Simulation summary

Formula & Symmetry & System & Theory & E_f [eV] \\
\hline
calcium ferrate(IV) (CaFeO₃) & Pnma & neutral interstitial hydrogen atom, 40-atom supercell, referenced to the pure elements & GGA-PBEsol & -0.28 \\